{"compound": "AlNi₃", "space_group": "Pm3̄m", "system": "V_Ni–I complex, I with 11 Ni and 1 Al neighbors, one Al leaving its site to form the antisite Al_Ni", "method": "r2SCAN+rVV10 on rescaled r2SCAN geometries", "remark": "not checked against measurements; run without spin, though r2SCAN would give the crystal moments; the lowest interstitial has a host atom off its site, which may take a high barrier to reach; in the undisturbed crystal it would dissolve less, bind to vacancies much more strongly and perhaps move faster; the small cell strains the interstitial, raising its energy", "binding energy of interstitial iodine to the vacancy excluding ZPE (positive for attraction) [eV]": 5.32, "zero-point-corrected vacancy binding energy E_bind of interstitial I (ZPE from r2SCAN, positive when binding is favorable) [eV]": 5.32}
{"compound": "AlIr", "space_group": "Pm3̄m", "system": "V_Ir–I complex, I adjacent to 8 Al and 6 Ir", "method": "PBEsol on rescaled r2SCAN geometries", "remark": "not checked against measurements; the real crystal is probably full of vacancies, unlike this ideal one; the small cell strains the interstitial, raising its energy", "binding energy of interstitial iodine to the vacancy excluding ZPE (positive for attraction) [eV]": 6.43, "zero-point-corrected vacancy binding energy E_bind of interstitial I (ZPE from r2SCAN, positive when binding is favorable) [eV]": 6.44}
{"compound": "TaN", "space_group": "P6̄m2", "system": "V_N–I complex, I adjacent to 6 Ta and 8 N", "method": "r2SCAN+rVV10 on rescaled r2SCAN geometries", "remark": "not checked against measurements; the small cell strains the interstitial, raising its energy; the small cell strains the trapped impurity, raising its energy", "binding energy of interstitial iodine to the vacancy excluding ZPE (positive for attraction) [eV]": 8.54, "zero-point-corrected vacancy binding energy E_bind of interstitial I (ZPE from r2SCAN, positive when binding is favorable) [eV]": 8.53}
{"compound": "Pd", "space_group": "Fm3̄m", "system": "I–vacancy complex, I in 12-fold Pd coordination", "method": "RPBE on rescaled r2SCAN geometries", "remark": "not checked against measurements; run without spin, though r2SCAN would give the crystal moments; the small cell strains the interstitial, raising its energy", "binding energy of interstitial iodine to the vacancy excluding ZPE (positive for attraction) [eV]": 4.33, "zero-point-corrected vacancy binding energy E_bind of interstitial I (ZPE from r2SCAN, positive when binding is favorable) [eV]": 4.35}